{"compound": "AgGaSe2O8", "space_group": "#12", "system": "neutral oxygen monovacancy (V_O) (site 1 of 3), 48 atoms per supercell, pure elements as reference", "method": "MACE-MPA-0+D3(BJ) (machine-learned potential)", "formation energy [eV]": 0.9}
{"compound": "Ca3Sn", "space_group": "#194", "method": "DFT-r2SCAN", "volume per atom [Å^3/atom]": 31}
{"compound": "ordered GeS0.375Se0.625", "space_group": "#1", "system": "neutral sulfur antisite on the selenium site (S_Se) (site 3 of 4), 32-atom simulation cell", "method": "DFT-r2SCAN", "calculated widest gap in the density of states around EF [eV]": 1.224, "calculated highest occupied to lowest unoccupied eigenvalue gap [eV]": 1.224}
{"compound": "(110) NaO surface", "space_group": "#64", "system": "slab thickness = 8.6 Å", "method": "MACE-MPA-0 (machine-learned potential)", "surface energy γ [J/m^2]": 0.5}